Simulation summary

formula; space group; case; method; κL ∥ a (within one 100 nm grain) [W/m·K]; b-axis lattice thermal conductivity of a single 100 nm grain [W/m·K]; c-axis κph within one 100 nm crystallite [W/m·K]
Ge1 Mo1 O6 Sc1; P42nm, #102; at T = 300 K; r2SCAN+U; 7.6; 7.6; 7.0